formula & symmetry & system & theory & calculated band gap [eV] \\
\hline
HfZrSeTe5 & Pm, #6 & - & optPBE-vdW & 0.00 \\
Sc3GaAl3N7 & R3m, #160 & +2% [1-100] uniaxial strain & HSE06 & 2.17 \\
CO2 & R-3c, #167 & - & HSE06+D3 & 8.38 \\
Ti3VC3 & Cmcm, #63 & - & SOGGA & 0.00 \\
InGa4P4Sb & Imm2, #44 & +2% (001) biaxial strain, out-of-plane dimension fixed & HSE06 & 0.75 \\
LiAl2IO6 & R3 & - & GGA-PBEsol & 2.62 \\
Br & Cmce & - & HSE06+D3(BJ) & 2.24 \\
BaSr2Hg4 & Immm, #71 & - & GGA-PBEsol & 0.00 \\
SiCl4 & I-43m & at 2 GPa & QSGW & 9.57 \\
Hf4SnBN4 & I4/m, #87 & - & vdW-DF2 & 0.00 \\
Ti2NbSnS8 & P2/m, #10 & with the lattice vectors of Hf2NbSnS8 & BEEF-vdW & 0.00 \\
Zr5NbC5 & C2/m, #12 & - & r²SCAN+D3(BJ)-ATM & 0.00 \\
Mg5RhCu & P4/mmm, #123 & - & HSE06 & 0.00 \\
Pt7Cu & Fm-3m, #225 & P = 5 GPa & LDA & 0.00 \\
FeSn8 & P-62m, #189 & - & vdW-DF2 & 0.00 \\
Au3AgBi2In2 & Cm, #8 & - & HSE06 & 0.00 \\
Hf2FeIn & P4/mmm, #123 & - & HSE12 & 0.00 \\
BaPb2Te2Se & Immm, #71 & - & RS-DDH & 1.61 \\
BaCoZnAl & R3m, #160 & +4.5% (11-20) biaxial strain & OFR2 & 0.00 \\
Al6AsSb5 & Pmm2 & - & TASK & 1.83 \\
MgPb3S4 & R-3m, #166 & - & r²SCAN & 0.62 \\
KZn2I5 & C2, #5 & - & HSE06 & 3.98 \\
TiTaNiSi5 & P4/mmm, #123 & - & HSE12 & 0.00 \\
SrNbSb2 & R-3m & - & HSE06 & 0.00 \\
BaAs2O4 & R-3m & - & DD-r²SCANH & 3.88 \\
Na2ZnMnCl6 & R3 & on the lattice of Na2CdMnCl6 & DD-r²SCANH & 5.50 \\
NiPd2Sn4 & Cm, #8 & -4.5% (010) biaxial strain & HISS & 0.00 \\
Bi2SiN2O2 & P-3m1, #164 & - & evGW0@r²SCAN & 1.90 \\
AgInSn & C2/m, #12 & +2% [001] uniaxial strain & mBEEF & 0.00 \\
Mg2CdZnO4 & P3m1, #156 & -1.2% (0001) biaxial strain & HISS & 3.01 \\
YZnAl & P63/mmc, #194 & -3.6% (0001) biaxial strain & HSE06 & 0.00 \\
Mg3Mn3Se2Te4 & P3m1 & - & GGA-PBEsol & 0.00 \\